Calculated properties

rev-vdW-DF2 run on reaction Ru(PhEt)(chd)* → Ru(cyclo[C(CH2CH2)CHCHCHCHCH])(chd)* + H* on Ru(10-15) precovered with 5.9 CO per nm², 1.69 nm² cell, PhEt: ethylbenzene, chd: 1,3-cyclohexadiene finished: r(C···H) of the scissile bond in the transition structure = 1.58 Å, ν‡ (magnitude of the imaginary frequency, fixed slab) = 889 cm^-1, transition-state net Bader charge of the adsorbate = -0.27 e, zero-point energy correction to the forward activation energy = -0.16 eV
rev-vdW-DF2 run on C6H6* → cyclo[CCHCHCHCHCH]* + H* on the Pt(111) surface finished: r(C···H) of the scissile bond in the transition structure = 1.73 Å, ν‡ (magnitude of the imaginary frequency, fixed slab) = 780 cm^-1, transition-state net Bader charge of the adsorbate = 0.17 e, zero-point energy correction to the forward activation energy = -0.18 eV
rev-vdW-DF2 run on EtCp(ads) → cyclo[C(CHCH3)CHCHCHCH](ads) + H(ads) on Rh(100) finished: r(C···H) of the scissile bond in the transition structure = 1.39 Å, ν‡ (magnitude of the imaginary frequency, fixed slab) = 506 cm^-1, transition-state net Bader charge of the adsorbate = -0.13 e, zero-point energy correction to the forward activation energy = -0.14 eV
rev-vdW-DF2 run on the reaction Cu(hfac)(cod)* → Cu(cyclo[CH2CH2CHCHCH2CHCHCH])(hfac)* + H* on Al-terminated θ-CuAl2(001) precovered with 3.8 C2H5 per nm², 1.83 nm² cell, cod: 1,5-cyclooctadiene, hfac: hexafluoroacetylacetonate (remark: the surface itself rearranges; the layer rearranges into a higher form than its reference, and a lower one may exist) finished: r(C···H) of the scissile bond in the transition structure = 1.85 Å, ν‡ (magnitude of the imaginary frequency, fixed slab) = 576 cm^-1, transition-state net Bader charge of the adsorbate = -3.12 e, zero-point energy correction to the forward activation energy = -0.22 eV
rev-vdW-DF2 run on cyclo[C(CH2CH3)CH2CH2CH2CH]* → cyclo[C(CH2CH3)CH2CH2CHCH]* + H* on Al/Ru-terminated RuAl(110) finished: r(C···H) of the scissile bond in the transition structure = 1.52 Å, ν‡ (magnitude of the imaginary frequency, fixed slab) = 819 cm^-1, transition-state net Bader charge of the adsorbate = -0.48 e, zero-point energy correction to the forward activation energy = -0.13 eV
rev-vdW-DF2 run on reaction Co(acac)2* → Co(CH3C(O)CHC(CH2)O)(acac)* + H* on Co/Si-terminated CoSi(100) precovered with 1.9 acac per nm², 1.56 nm² cell, acac: acetylacetonate finished: r(C···H) of the scissile bond in the transition structure = 1.58 Å, ν‡ (magnitude of the imaginary frequency, fixed slab) = 996 cm^-1, transition-state net Bader charge of the adsorbate = -0.71 e, zero-point energy correction to the forward activation energy = -0.17 eV
rev-vdW-DF2 run on reaction MoH2Cp2* → MoH2(cyclo[CCHCHCHCH])(Cp)* + H* on Mo(321) precovered with 10.8 H per nm², simulation cell of 1.67 nm² in the surface plane finished: r(C···H) of the scissile bond in the transition structure = 1.60 Å, ν‡ (magnitude of the imaginary frequency, fixed slab) = 732 cm^-1, transition-state net Bader charge of the adsorbate = -1.75 e, zero-point energy correction to the forward activation energy = -0.20 eV
rev-vdW-DF2 run on decomposition of surface-bound HCO to surface-bound CO and H on Si-terminated ZrSi2(021) (c < a < b) finished: r(C···H) of the scissile bond in the transition structure = 1.54 Å, ν‡ (magnitude of the imaginary frequency, fixed slab) = 1080 cm^-1, transition-state net Bader charge of the adsorbate = -1.39 e, zero-point energy correction to the forward activation energy = -0.15 eV
rev-vdW-DF2 run on the reaction Co(iPr-dad)* → Co(CH3CH(CH3)NCHCNCH(CH3)CH3)* + H* on Co/Si-terminated CoSi2(110), iPr-dad: 1,4-diisopropyl-1,4-diazabutadiene (remark: the barrier may be too low, as DFT didn't follow the whole path; the barrier may be far too high, as the path may not begin at the reactant's lowest pose) finished: r(C···H) of the scissile bond in the transition structure = 1.55 Å, ν‡ (magnitude of the imaginary frequency, fixed slab) = 678 cm^-1, transition-state net Bader charge of the adsorbate = -1.42 e, zero-point energy correction to the forward activation energy = -0.16 eV
rev-vdW-DF2 run on reaction Ir(CH2CHCHCH2)(Cp)* + O* → Ir(CH2CHCCH2)(Cp)* + OH* on Ir(211) precovered with 7.7 O per nm², simulation cell of 1.82 nm² in the surface plane finished: r(C···H) of the scissile bond in the transition structure = 1.43 Å, forming H-O bond distance at the TS = 1.18 Å, ν‡ (magnitude of the imaginary frequency, fixed slab) = 1372 cm^-1, transition-state net Bader charge of the adsorbate = -0.08 e, zero-point energy correction to the forward activation energy = -0.22 eV
rev-vdW-DF2 run on surface decomposition of CH2CHNCH* to CHCHNCH* + H* on the Al termination of NiAl(100) finished: r(C···H) of the scissile bond in the transition structure = 1.55 Å, ν‡ (magnitude of the imaginary frequency, fixed slab) = 1059 cm^-1, transition-state net Bader charge of the adsorbate = -3.16 e, zero-point energy correction to the forward activation energy = -0.23 eV
rev-vdW-DF2 run on dissociation of adsorbed Rh(CH2CHCH2)(CO)2 into adsorbed Rh(CH2CHCH)(CO)2 and adsorbed H on Si-terminated MnP-type RhSi(011) (axes b < a < c) precovered with 12.6 Si atoms/nm², simulation cell of 1.58 nm² in the surface plane (remark: the surface itself rearranges; the search may have missed a lower arrangement of the layer) finished: r(C···H) of the scissile bond in the transition structure = 1.44 Å, ν‡ (magnitude of the imaginary frequency, fixed slab) = 729 cm^-1, transition-state net Bader charge of the adsorbate = -1.17 e, zero-point energy correction to the forward activation energy = -0.16 eV
rev-vdW-DF2 run on CH3OH(a) → CH2OH(a) + H(a) on HfN(100)-Hf/N finished: r(C···H) of the scissile bond in the transition structure = 1.51 Å, ν‡ (magnitude of the imaginary frequency, fixed slab) = 1081 cm^-1, transition-state net Bader charge of the adsorbate = -0.24 e, zero-point energy correction to the forward activation energy = -0.15 eV